Computed values

According to DFT-r2SCAN, a (10-14) slab of Sc2GeSe (R-3m) has an E_surf of 0.73 J/m2.
According to r2SCAN+U, a (001) slab of LiCuO2 (P-4m2) has a valence band maximum below the vacuum level of 6.66 eV.
According to r2SCAN+D4, LaBiOS2 (Pmn21) has a mean atomic volume of 23.0 A^3/atom.
At the DFT-r2SCAN level, Ti27N28 (P-3m1) shows a modulus of elasticity in shear of 198 GPa and a Young modulus of 485 GPa.